With r²SCAN, we obtain for N1 Y3 Zn1 (No. 221) an incompressibility of 87 GPa. With r2SCAN+U, we obtain for K2 Mo1 Na2 O12 W3 (No. 38) an average Bader volume per K atom of 15.2 Å3, an average Bader volume per Na atom of 8.7 Å3, an average Bader volume per W atom of 9.1 Å3, an average Bader volume per Mo atom of 10.5 Å3 and an average Bader volume per O atom of 13.1 Å3.